Q: What does DFT (r2SCAN) give for neutral antisite arsenic on the indium sublattice (As_In) (site 1 of 3) in Al3In3P5As in P1 (24-atom cell, μi = μi(pure element))?
A: The formation enthalpy is 2.26 eV.

Q: What does DFT-PBEsol give for Fe6BSiGe in P-6?
A: The alloy formation enthalpy from the P-62m parent compounds Fe6BGe2 and Fe6BSi2 is -0.393 meV atom⁻¹, the Voigt–Reuss–Hill shear modulus is 96.32 GPa, the Young's modulus (Voigt–Reuss–Hill average) is 250.9 GPa, the Γ-point frequency of the computational cell's topmost phonon branch is 624.9 cm-1, the VRH Poisson's ratio is 0.302 and the polycrystalline longitudinal elastic wave velocity vl is 6.639 km/s.